DFT results

r2SCAN+rVV10 with HSE06 band edges gives Pnma NaMgF3(001) on F-43m SiGe(110) a valence offset (film less substrate) of -7.20 eV and a conduction offset (film less substrate) of 1.40 eV.